When B substituting for Si at the Σ3 (111)[1-10] symmetric tilt grain boundary in diamond-cubic Si (charge number -1, interfacial solute concentration of one atom per 1.16 nm^2) is calculated with PBEsol (remark: not checked against measurements; no finite-size charge correction), the segregation energy from a substitutional site in bulk Si (negative if bound) (most stable site) is 0.01 eV.